Q: What does DFT (PBE) give for Ta₂NbSi₆ in C222?
A: The D(E) averaged from about 0.2 eV below to about 0.2 eV above EF is 0.371 states/eV per atom.

Task: estimate the EAM (force field) result for TaW in Cmmm ((001) in-plane biaxial strain of -1.2%).
Answer: atomic volume 16.5 Å³ per atom

Task: estimate the DFT (PBEsol) result for Ga₃AlAs₄ in P3m1 (+3.6% [0001] uniaxial strain).
Answer: lowest ω_opt(Γ) (< 0 if imaginary) 48.74 cm-1

Q: What does DFT (PBE) give for Ti in Im-3m?
A: The unit-cell edge length a is 3.249 Å, the D_calc is 4.637 g/cm3 and the avg. NN distance rNN is 2.813 Å.
As measured, it has a = 3.32 Å (β, bcc, above 880 C) and a density of 4.4 g/cm³ (β, bcc, high-temperature phase).

Task: estimate the DFT (PBE) result for purple plague (AuAl2) in Fm-3m (+1.5% uniaxial strain along [001], other dimensions held).
Answer: lowest ω_opt(Γ) (< 0 if imaginary) 214.8 cm-1

Task: estimate the DFT-LDA result for AgGaS2 in Amm2 (remark: doubtful: it includes the strain energy of another functional's geometry).
Answer: energy difference ΔE with respect to the I-42d ordered configuration 134.6 meV/atom

Q: What does DFT (PBE) give for rocksalt HfC ((110) in-plane biaxial strain of +3%)?
A: The atomic volume is 13.2 Å³ per atom.

Task: estimate the DFT (PBEsol) result for B₄P₂AsSb in Cm.
Answer: ΔHf -0.04 eV/atom

Task: estimate the DFT-LDA result for ZrSi₅C₆ in P3m1 (remark: doubtful: it includes the strain energy of another functional's geometry).
Answer: ΔHf -0.13 eV/atom

Q: What does DFT-LDA give for MgB₂H₈ in P4₂nm ((100) in-plane biaxial strain of -0.5%)?
A: The effective mass of electrons is 0.51 mₑ.

Task: estimate the EAM (force field) result for Cu₄Ti₃Al in Im-3m.
Answer: lowest ω_opt(Γ) (< 0 if imaginary) -35.43 cm-1

Task: estimate the WC result for Hf₃NbO₈ in Amm2 (-3% [010] uniaxial strain).
Answer: elastic strain energy 7.543 meV/atom and uniaxial stress σ (positive in tension) -7.620 GPa

Task: estimate the PET-OMat-S (machine-learned potential) result for Re₃CuZn₄ in Im-3m.
Answer: atomic volume 14.0 Å³ per atom

Q: What does DFT (PBE) give for Fe₂Co₂Pd₃Ni in P2/m ((001) in-plane biaxial strain of +1.6%, no out-of-plane cell relaxation)?
A: The net magnetization is 1.43 Bohr magnetons per atom.

Task: estimate the PET-OMat-S (machine-learned potential) result for GaAl₅P₂Sb₄ in Cm.
Answer: bulk modulus K 56 GPa

Task: estimate the DFT-LDA result for KRbGe2O3 in R-3m.
Answer: lowest ω_opt(Γ) (< 0 if imaginary) 62.03 cm-1

Task: estimate the r²SCAN+rVV10 result for Ta₃Si₃C₅ in Cm (remark: doubtful: it includes the strain energy of another functional's geometry).
Answer: ΔHf 0.05 eV/atom

Q: What does DFT (PBEsol) give for PbBi₅ in P-62m (at a pressure of 1.5 GPa)?
A: The unit-cell edge length a is 6.050 Å, the unit cell dimension c is 5.558 Å, the D_calc is 11.80 g/cm3, the avg. NN distance rNN is 3.432 Å, the minimum first-shell distance around Pb is 3.441 Å and the maximum distance from Pb to its first-shell neighbors is 3.493 Å.

Q: What does DFT (PBE) give for NbW₃CN₃ in Cm ((001) in-plane biaxial strain of -3%)?
A: The unit-cell edge length a is 5.553 Å, the cell length b is 5.648 Å, the unit cell dimension c is 5.839 Å, the D_calc is 14.38 g/cm3, the avg. NN distance rNN is 2.154 Å and the minimum first-shell distance around Nb is 2.159 Å.

Task: estimate the AM05 result for CoPt2Ni in Pmmm.
Answer: D(E) averaged from about 0.2 eV below to about 0.2 eV above EF 1.185 states/eV per atom, average electron speed at the Fermi level 3.127 10⁵ m/s, spin polarization near EF -45.73 % and highest spin moment of any atom 1.847 μB

Q: What does GFN1-xTB (tight binding) give for Al₅P₄As in R3m?
A: The atomic volume is 21.5 Å³ per atom.

Task: estimate the DFT-LDA result for SnTiSe₄ in P-3m1.
Answer: lowest ω_opt(Γ) (< 0 if imaginary) 31.38 cm-1

Task: estimate the PBE+D3(BJ) result for Li₂TaNbP₂Cl₂ in P-6m2.
Answer: D(E) averaged from about 0.4 eV below to about 0.4 eV above EF 0.584 states/eV per atom

Task: estimate the DFT (PBE) result for HgBi2 in P6/mmm.
Answer: directionally averaged resistivity–mean free path product 10.93 10⁻¹⁶ Ω m², (ρλ)_ab 12.29 10⁻¹⁶ Ω m², product of resistivity and electron mean free path along the c direction 8.934 10⁻¹⁶ Ω m², Hill-averaged Poisson ratio 0.363, polycrystalline longitudinal sound velocity 2.315 km s⁻¹ and speed of sound (shear waves, polycrystal) 1.073 km s⁻¹